Simulation summary

AsP (P3m1) | DFT-r2SCAN | mass per unit volume: 3.48 g/cm^3 | cohesive energy (E_coh): 3.07 eV atom⁻¹
RaIn4Se7 (P31) | DFT-r2SCAN | mass per unit volume: 5.35 g/cm^3 | energy relative to competing phases: 28 meV per atom | cohesive energy (E_coh): 3.38 eV atom⁻¹
CuAsTeSe (Pmc2_1) | r2SCAN+rVV10 | mass per unit volume: 5.73 g/cm^3 | cohesive energy (E_coh): 3.19 eV atom⁻¹
CuAsS (Imm2) | r2SCAN+rVV10 | mass per unit volume: 4.96 g/cm^3 | energy relative to competing phases: 68 meV per atom | cohesive energy (E_coh): 3.59 eV atom⁻¹ [experimental value: CuAsS (lautite, Pna21): density = 4.9 g/cm³]